According to PBEsol, rhombohedral ordered CdSe₀.₅Te₀.₅ (space group R3m) ((0001) in-plane biaxial strain of -1.5%) has an a-axis length of 4.384 Å, a c of 22.08 Å, a ρ of 5.847 g cm⁻³, an average nearest-neighbor distance of 2.669 Å, a shortest Te–X distance (X in the first shell) of 2.761 Å and a longest Te–X distance (X = first-shell neighbor) of 2.804 Å.